Formula & Symmetry & Theory & Density of electronic states at ε$_F$ [per eV per atom] \\
\hline
ordered Ba$_{0.5}$Sr$_{3.5}$CuCo$_3$O$_{12}$ & #38 & r2SCAN+U & 0.35 \\
MgAg$_3$Zn$_3$ & #176 & r²SCAN & 0.26 \\
Mg$_2$TiNbN$_4$ & #10 & r²SCAN & 0.25 \\
CaYRh$_4$Ge$_4$ & #123 & r²SCAN & 0.40 \\
YMgPt$_2$Ga$_2$ & #164 & r²SCAN & 0.43 \\
SrRuIn$_4$ & #63 & r²SCAN & 0.68 \\
Sr$_2$IrSi$_2$ & #12 & r²SCAN & 0.34 \\
Sc$_3$Co & #19 & r²SCAN & 0.92 \\